According to PBEsol, the point defect N<sub>O</sub> (site 3 of 4) in monoclinic ScInSi<sub>2</sub>O<sub>7</sub> (C2, No. 5) (1 in 21) has a lattice constant a of 6.581 Å, a lattice constant b of 8.578 Å, a lattice constant c of 4.730 Å, a mean distance from the doped site to its 2 nearest neighbours of 1.681 Å and a change in volume per atom of 0.619 %.